At the r2SCAN+D4 level, the (010) surface of Hg2Zn3S4Se (space group Cm) (5.9 Å film) shows an electron affinity of 4.10 eV. According to r2SCAN meta-GGA, a sheet of TiCrCl6 has an electron affinity of 5.16 eV. According to DFT (PBEsol), the (11-20) facet of B8 barium monoxide (film 11.2 angstroms in thickness) has an electron affinity of 0.80 eV. Experiment gives BaO (Fm-3m) an electron affinity of 1.3 eV. At the r2SCAN meta-GGA level, the (11-20) facet of LiO2Ta (space group P63/mmc) (film 5.8 angstroms in thickness) shows an electron affinity of 2.99 eV. At the HLE16 level, the (001) facet of KLiO (space group Cmce) (film 6.4 angstroms in thickness) shows an electron affinity of 1.45 eV. At the rev-vdW-DF2 level, a sheet of Bi2S2Te (space group R3m) (1 layer) (remark: doubtful) shows an electron affinity of 5.44 eV. At the r2SCAN+D4 level, the (11-20) facet of BiKTe2 (space group R-3m) (film 4.5 angstroms in thickness) shows an electron affinity of 2.77 eV. According to DFT (PBEsol), a (001) slab of CsLiPbSe2 (thickness t ≈ 10 Å (ordered-cell indices), Rb substitution at the outermost Cs sites) has an electron affinity of 2.51 eV. At the HISS+SOC level, the (100) facet of As5Ga4In (space group I-4m2) (film 6.1 angstroms in thickness) shows an electron affinity of 4.57 eV. At the mBEEF level, the (010) facet of Ag2O6TeZn2 (space group C2/m) (film 13.8 angstroms in thickness) shows an electron affinity of 4.09 eV. At the r2SCAN+SOC level, the (100) surface of ThTlTe2Br (space group P21/m) (9.1 Å film) shows an electron affinity of 4.33 eV. According to DFT-LDA, the (110) facet of As2CdGeRb (space group P-1) (film 12.5 angstroms in thickness) has an electron affinity of 3.12 eV. According to r2SCAN+D3(BJ), a sheet of CaThI6 (space group C2/m) (2 layers) has an electron affinity of 3.53 eV. According to r2SCAN+D3(BJ), a two-dimensional structure of Sb2SeTe2 (space group P21/m) (2 ML) has an electron affinity of 4.38 eV. At the HSE06 hybrid DFT level, the (001) facet of La2N4W (space group Fddd) (film 16.4 angstroms in thickness) shows an electron affinity of 3.43 eV. At the r2SCAN meta-GGA level, the (100) facet of Ba2FeO6Sr (space group I4/m) (film 8.8 angstroms in thickness) shows an electron affinity of 4.45 eV. At the r2SCAN+D3(BJ) level, the (100) facet of BiO5RbSr2 (space group Immm) (film 8.5 angstroms in thickness) shows an electron affinity of 2.75 eV. At the r2SCAN meta-GGA level, the (001) facet of α-magnesium sesquicarbide (film 5.6 angstroms in thickness) shows an electron affinity of 2.45 eV. At the HSE06 hybrid DFT level, the (110) facet of PbSe2 (lead diselenide) (space group Pa-3) (film 5.1 angstroms in thickness) shows an electron affinity of 3.30 eV. According to HSE03, the (110) surface of InGaSb2 (space group I-42d) (11.2 Å film) has an electron affinity of 3.84 eV. According to DFT (PBEsol), the (110) surface of PbSn2SSe2 (space group I4/mmm) (14.8 Å film) has an electron affinity of 3.86 eV. At the TM level, the (11-20) facet of IO6PtRb (space group P312) (film 7.8 angstroms in thickness) shows an electron affinity of 4.95 eV. At the r2SCAN meta-GGA level, the (0001) surface of Pd2TeSe6 (space group P-31m) (4.8 Å film) shows an electron affinity of 4.96 eV. According to r2SCAN meta-GGA, the (111) facet of Cl6Rb2Re (space group Fm-3m) (film 23.0 angstroms in thickness) (remark: not the ground state) has an electron affinity of 3.95 eV. At the DFT (PBEsol) level, a two-dimensional structure of Ga2In2S3Te3 (remark: doubtful) shows an electron affinity of 4.90 eV. At the rSCAN level, the (11-20) facet of NaRhS2 (space group P-3m1) (film 7.2 angstroms in thickness) shows an electron affinity of 4.32 eV. According to rev-vdW-DF2, a neutral Se-on-S antisite defect (site 2 of 2) in a sheet of Pt3S4SeTe (periodic cell with 36 atoms) (remark: doubtful) has an electron affinity of 3.94 eV. At the DFT (PBEsol) level, the (010) facet of Ag3F7Mn (space group Cm) (film 7.1 angstroms in thickness) shows an electron affinity of 5.59 eV. At the DFT (PBEsol) level, the (110) facet of fergusonite lanthanum niobate (film 4.9 angstroms in thickness) shows an electron affinity of 2.77 eV. According to HSEsol, the (11-20) surface of SrSbAsO6 (space group P312) (7.7 Å film) has an electron affinity of 4.28 eV. According to DFT-LDA, the (100) surface of NaLiZnO2 (space group C2/m) (10.5 Å film) has an electron affinity of 2.46 eV. At the r2SCAN meta-GGA level, the (100) surface of Cu2SiS3 (space group Imm2) (10.9 Å film) shows an electron affinity of 4.69 eV.